First-principles data

According to DFT (LDA), ordered BeSe0.5Te0.5 (I-42d, tetragonal) (remark: without LO-TO splitting) has a highest Γ-point phonon frequency of 585 cm⁻¹.